Relaxed structures from a DFT study of the reaction O-AsCl2* + H2O → O-AsCl(OH)* + HCl (co-reactant's ligand exchange; following O-H* + AsCl3 → O-AsCl2* + HCl; the grafted As is bonded to one O of the surface) on α-cristobalite SiO2(101) with 4.9 single silanols per nm²

They can include metastable forms, forms that only their symmetry keeps from distorting, and reference structures, such as a clean host or a free molecule. Many lattices were held, and may come from another functional. Learned potentials proposed many of the starting structures, and made any amorphous part.

A slab (1 As, 1 Cl, 16 H, 65 O and 32 Si atoms), relaxed in r2SCAN+rVV10 with the first 40 atoms held:
115
Lattice="12.8567 0 0 -2.0524 12.6918 0 0 0 25" pbc="T T F"
H 7.08 2.814 6
H 3.353 5.987 6
H -0.375 9.16 6
H 8.755 12.333 6
H 1.73 0.184 6.474
H 10.859 3.357 6.474
H 7.132 6.53 6.474
H 3.405 9.703 6.474
O 5.86 1.102 7.332
O 2.133 4.275 7.332
O 11.262 7.448 7.332
O 7.535 10.621 7.332
Si 6.589 2.542 7.355
Si 2.862 5.715 7.355
Si -0.866 8.888 7.355
Si 8.264 12.061 7.355
Si 2.254 0.294 7.843
O 9.266 0.518 7.774
Si 11.383 3.467 7.843
O 5.539 3.691 7.774
Si 7.656 6.64 7.843
O 1.812 6.864 7.774
Si 3.929 9.813 7.843
O 10.942 10.037 7.774
O 0 2.816 7.898
O 9.129 5.989 7.898
O 5.402 9.162 7.898
O 1.675 12.335 7.898
Si 5.232 0.017 8.345
O 2.383 1.84 8.29
Si 1.505 3.19 8.345
O 11.512 5.013 8.29
Si 10.634 6.363 8.345
O 7.785 8.186 8.29
Si 6.907 9.536 8.345
O 4.058 11.358 8.29
O 7.806 2.577 8.414
O 4.078 5.75 8.414
O 0.351 8.923 8.414
O 9.48 12.096 8.414
Si 10.775 11.238 8.849
Si 9.109 1.719 8.855
O 10.409 2.677 8.865
Si 5.379 4.893 8.855
O 6.681 5.848 8.866
Si 1.651 8.066 8.854
O 2.954 9.022 8.867
O -0.773 12.188 8.868
O 5.237 0.634 9.842
O 1.52 3.839 9.819
O 10.665 7.012 9.82
O 6.945 10.177 9.821
O 10.531 10.656 10.335
O 8.938 1.15 10.357
O 5.189 4.327 10.358
O 1.463 7.504 10.359
O 0.11 2.144 11.247
O 9.21 5.332 11.215
O 5.46 8.523 11.22
Si 4.594 0.411 11.306
Si 0.86 3.581 11.263
Si 9.986 6.754 11.255
Si 6.26 9.934 11.254
O 1.725 11.699 11.296
O -0.177 4.773 11.602
O 8.957 7.953 11.585
O 5.254 11.153 11.571
O 3.598 1.633 11.656
Si 9.412 1.361 11.895
Si 5.672 4.545 11.892
Si 1.928 7.694 11.898
Si 11.036 10.839 11.86
O -0.352 10.19 12.02
O 7.144 3.934 12.134
O 3.407 7.103 12.146
O 10.886 0.759 12.156
O 9.52 2.928 12.274
O 5.79 6.113 12.264
O 2.027 9.257 12.317
O -1.668 12.396 12.257
O 5.763 0.406 12.424
Si 12.443 1.105 12.388
O 2.032 3.636 12.373
Si 8.692 4.308 12.37
O 11.142 6.776 12.387
Si 4.955 7.489 12.37
O 7.41 9.938 12.393
Si 1.163 10.621 12.363
Si -0.4 5.903 12.745
Si 8.727 9.065 12.743
O 8.355 0.575 12.831
Si 3.347 2.782 12.776
O 0.881 6.889 12.833
O 10.002 10.059 12.834
Si 5.049 12.247 12.754
O 4.626 3.77 12.851
O 8.921 5.022 13.819
O 5.186 8.196 13.824
O 1.274 11.296 13.841
O -0.154 1.769 13.851
H 0.771 1.781 14.147
O 2.931 2.146 14.207
H 9.821 4.96 14.173
O -0.767 5.201 14.167
H 6.088 8.135 14.172
O 8.378 8.328 14.153
H 5.1 10.559 14.213
O 4.815 11.48 14.166
H 8.72 7.434 14.281
H -0.323 4.376 14.395
H 3.498 1.505 14.665
As 2.04 10.711 15.345
H -0.147 10.914 16.057
Cl 4.365 0.065 16.183
O 0.562 10.271 16.197
